First-principles data

With LAK on r²SCAN geometries, we obtain for a Ga atom (bonded to 4 O; 2.77 Å from the defect) at an O vacancy (charge +2; the missing O was bonded to 1 In and 2 Ga; nearest metals In at 2.1 Å, Ga at 2.6 Å, Ga at 2.7 Å, Ga at 2.8 Å and Zn at 3.0 Å) in amorphous InGaZnO$_{4}$ (a-InGaZnO$_{4}$) (remark: such values missed their lab check; a learned potential made the glass; includes a lasting rearrangement of the glass) a ⁷¹Ga QCC (C_Q) of 26.7 MHz.

With HSE06 on r²SCAN geometries, we obtain for a Ga atom (bonded to 5 O; 2.45 Å from the defect) at interstitial H (charge -1; as a hydroxyl; nearest metals Ga at 2.4 Å, Ga at 2.7 Å, Ga at 3.6 Å, Ga at 3.7 Å and Ga at 3.7 Å) in amorphous Ga2O3 (remark: such values missed their lab check; a learned potential made the glass; metals trap two of the electrons, and in HSE06 such forms are almost never as stable as charge +1) a ⁷¹Ga QCC (C_Q) of 9.5 MHz.